[DFT (PBEsol)] GaAlNP (P3m1), (11-20) surface, 7.0 Å film: average nearest-neighbor distance ⟨d_NN⟩ = 1.973 Å, height difference between the highest and lowest nuclei in the film = 6.346 Å, smallest interatomic separation = 1.802 Å
[DFT (PBEsol)] orthorhombic In5N2P3 (100) surface (Imm2, no. 44), d_slab = 5.8 Å: average nearest-neighbor distance ⟨d_NN⟩ = 2.277 Å, height difference between the highest and lowest nuclei in the film = 4.799 Å, smallest interatomic separation = 2.079 Å
[DFT-LDA] Ag3Ge (P-6m2), (11-20) surface, 7.2 Å film: average nearest-neighbor distance ⟨d_NN⟩ = 2.717 Å, height difference between the highest and lowest nuclei in the film = 5.632 Å, smallest interatomic separation = 2.703 Å
[DFT (PBE)] monoclinic Na2CoSnO4 (010) surface (C2/m, no. 12), d_slab = 4.7 Å: average nearest-neighbor distance ⟨d_NN⟩ = 2.055 Å, height difference between the highest and lowest nuclei in the film = 3.341 Å, smallest interatomic separation = 1.843 Å
[DFT (PBEsol)] fcc copper (111) surface, d_slab = 6.2 Å: average nearest-neighbor distance ⟨d_NN⟩ = 2.506 Å, height difference between the highest and lowest nuclei in the film = 4.073 Å, smallest interatomic separation = 2.506 Å
[DFT (PBEsol)] trigonal MgZn3S2Se2 (11-20) surface (P3m1, no. 156), d_slab = 9.8 Å: average nearest-neighbor distance ⟨d_NN⟩ = 2.353 Å, height difference between the highest and lowest nuclei in the film = 8.770 Å, smallest interatomic separation = 2.231 Å
[DFT (PBEsol)] monoclinic ScAl2In3N6 (010) surface (C2/m, no. 12), d_slab = 9.4 Å: average nearest-neighbor distance ⟨d_NN⟩ = 2.044 Å, height difference between the highest and lowest nuclei in the film = 8.180 Å, smallest interatomic separation = 1.940 Å
[DFT (PBEsol)] fcc platinum (110) surface, d_slab = 9.7 Å: average nearest-neighbor distance ⟨d_NN⟩ = 2.671 Å, height difference between the highest and lowest nuclei in the film = 8.018 Å, smallest interatomic separation = 2.656 Å
[DFT (PBE)] PtCu2 (P-3m1), (11-20) surface, 4.0 Å film: average nearest-neighbor distance ⟨d_NN⟩ = 2.528 Å, height difference between the highest and lowest nuclei in the film = 2.656 Å, smallest interatomic separation = 2.453 Å
[DFT (r2SCAN)] fcc actinium (110) surface, d_slab = 11.7 Å: average nearest-neighbor distance ⟨d_NN⟩ = 3.897 Å, height difference between the highest and lowest nuclei in the film = 9.832 Å, smallest interatomic separation = 3.863 Å
[DFT (PBE)] trigonal MgZnO2 (11-20) surface (P3m1, no. 156), d_slab = 9.9 Å: average nearest-neighbor distance ⟨d_NN⟩ = 1.950 Å, height difference between the highest and lowest nuclei in the film = 8.320 Å, smallest interatomic separation = 1.888 Å
[DFT (PBE)] Al3NAs2 (I-4m2), (100) surface, 9.4 Å film: average nearest-neighbor distance ⟨d_NN⟩ = 2.172 Å, height difference between the highest and lowest nuclei in the film = 8.400 Å, smallest interatomic separation = 1.870 Å
[DFT (PBE)] trigonal VCrMo2N4 (11-20) surface (P-3m1, no. 164), d_slab = 5.6 Å (remark: doubtful): average nearest-neighbor distance ⟨d_NN⟩ = 1.964 Å, height difference between the highest and lowest nuclei in the film = 4.180 Å, smallest interatomic separation = 1.855 Å
[DFT (PBE)] monoclinic WMoSi4 (100) surface (C2/m, no. 12), d_slab = 7.9 Å: average nearest-neighbor distance ⟨d_NN⟩ = 2.547 Å, height difference between the highest and lowest nuclei in the film = 6.347 Å, smallest interatomic separation = 2.537 Å
[DFT (PBE)] orthorhombic Mg2SnO4 (magnesium orthostannate) (Pbam, no. 55), (100) surface, d_slab = 10.4 Å: average nearest-neighbor distance ⟨d_NN⟩ = 2.016 Å, height difference between the highest and lowest nuclei in the film = 9.895 Å, smallest interatomic separation = 1.949 Å
[DFT (PBE)] TiMoC (P3m1), (11-20) surface, 7.5 Å film: average nearest-neighbor distance ⟨d_NN⟩ = 2.057 Å, height difference between the highest and lowest nuclei in the film = 5.980 Å, smallest interatomic separation = 1.992 Å
[PBE+D3(BJ)] 3R-tantalum(IV) sulfide, 2D form, 4L: average nearest-neighbor distance ⟨d_NN⟩ = 2.469 Å, thickness d from the bottommost to the topmost atom = 21.06 Å, mean interlayer distance = 5.971 Å
[DFT (r2SCAN)] tetragonal SrCu2Sb2 (100) surface (P4/nmm, no. 129), d_slab = 4.5 Å: average nearest-neighbor distance ⟨d_NN⟩ = 2.674 Å, height difference between the highest and lowest nuclei in the film = 2.955 Å, smallest interatomic separation = 2.550 Å
[DFT (PBE)] hexagonal NbC (niobium(IV) carbide) (P63/mmc, no. 194), (0001) surface, d_slab = 8.9 Å: average nearest-neighbor distance ⟨d_NN⟩ = 2.102 Å, height difference between the highest and lowest nuclei in the film = 6.719 Å, smallest interatomic separation = 2.057 Å
[DFT (PBE)] cubic PdSi (palladium monosilicide) (P213, no. 198), (001) surface, d_slab = 4.9 Å: average nearest-neighbor distance ⟨d_NN⟩ = 2.494 Å, height difference between the highest and lowest nuclei in the film = 3.057 Å, smallest interatomic separation = 2.472 Å
[PBE+D3(BJ)] monoclinic ScAgBr4 (P2/m, no. 10), 2D form, 2L: average nearest-neighbor distance ⟨d_NN⟩ = 2.678 Å, thickness d from the bottommost to the topmost atom = 9.434 Å, mean interlayer distance = 6.218 Å
[DFT (PBEsol)] orthorhombic SrSnS3 (010) surface (Pnma, no. 62), d_slab = 7.7 Å: average nearest-neighbor distance ⟨d_NN⟩ = 2.515 Å, height difference between the highest and lowest nuclei in the film = 6.964 Å, smallest interatomic separation = 2.330 Å
[DFT (r2SCAN)] trigonal Ga2AsSb (11-20) surface (P3m1, no. 156), d_slab = 4.2 Å: average nearest-neighbor distance ⟨d_NN⟩ = 2.448 Å, height difference between the highest and lowest nuclei in the film = 2.873 Å, smallest interatomic separation = 2.395 Å
[DFT (PBE)] tetragonal InLiO (110) surface (P4/mmm, no. 123), d_slab = 6.4 Å: average nearest-neighbor distance ⟨d_NN⟩ = 2.130 Å, height difference between the highest and lowest nuclei in the film = 4.676 Å, smallest interatomic separation = 1.959 Å